Simulation summary

| formula | case | theory | remark | tin-119 hyperfine tensor eigenvalue with the smallest absolute value [MHz] | A(¹¹⁹Sn) principal value (middle in magnitude) [MHz] | A(¹¹⁹Sn) principal value (largest in magnitude) [MHz] |
|---|---|---|---|---|---|---|
| tetragonal rutile SnO₂ | substitutional N on the O site, charge +2, spin 1/2, about C1 symmetry, nucleus: Sn with 6 O at 2.01 to 2.20 Å, 2.93 Å from the atom with the most spin | HSE06 | this charge is never the stable one; the isotropic part lacks core polarization | -173 | -174 | -227 |